DFT results

PBEsol run on Co4CN (space group Fdd2, No. 43) finished: a-axis lattice constant = 8.533 Å, lattice parameter b = 8.798 Å, lattice constant c = 5.640 Å, ρ_calc = 8.212 g/cm3, mean nearest-neighbor separation = 1.861 Å
r2SCAN run on Rh3AgCu2Al2 (space group Pmmm, No. 47), +1.6% uniaxial strain along [010] finished: a-axis lattice constant = 4.153 Å, lattice parameter b = 4.322 Å, lattice constant c = 6.002 Å, ρ_calc = 9.212 g/cm3, mean nearest-neighbor separation = 2.544 Å, minimum first-shell distance around Rh = 2.515 Å
PBEsol run on Ir2Co7Ni (space group P3m1), at 20 GPa finished: a-axis lattice constant = 2.511 Å, lattice constant c = 19.48 Å, ρ_calc = 13.36 g/cm3, mean nearest-neighbor separation = 2.389 Å, minimum first-shell distance around Ir = 2.511 Å, maximum distance from Ir to its first-shell neighbors = 2.529 Å
r2SCAN run on In3Ga4SbAs6 (space group R3m, No. 160), -2% biaxial strain in the (0001) plane finished: a-axis lattice constant = 4.108 Å, lattice constant c = 72.75 Å, ρ_calc = 5.598 g/cm3, mean nearest-neighbor separation = 2.491 Å, minimum first-shell distance around Sb = 2.574 Å, maximum distance from Sb to its first-shell neighbors = 2.817 Å
r2SCAN run on LaY4LuO9 (space group Cm, No. 8) finished: a-axis lattice constant = 13.97 Å, lattice parameter b = 3.525 Å, lattice constant c = 8.679 Å, ρ_calc = 6.400 g/cm3, mean nearest-neighbor separation = 2.252 Å, conventional unit-cell parameter β = 99.02 deg
r2SCAN run on Zr2Te (space group Cmcm, No. 63), +3% biaxial strain in the (010) plane finished: a-axis lattice constant = 3.849 Å, lattice parameter b = 14.27 Å, lattice constant c = 5.076 Å, ρ_calc = 7.389 g/cm3, mean nearest-neighbor separation = 3.011 Å, minimum first-shell distance around Zr = 2.986 Å
PBEsol run on WMoIr2Co4 (space group Amm2, No. 38), -0.5% biaxial strain in the (001) plane finished: a-axis lattice constant = 4.120 Å, lattice parameter b = 5.236 Å, lattice constant c = 9.096 Å, ρ_calc = 15.23 g/cm3, mean nearest-neighbor separation = 2.535 Å, minimum first-shell distance around Ir = 2.549 Å
r2SCAN run on SrRhNiBiSb (space group P4/nmm, No. 129) finished: a-axis lattice constant = 4.617 Å, lattice constant c = 10.43 Å, ρ_calc = 8.666 g/cm3, mean nearest-neighbor separation = 2.753 Å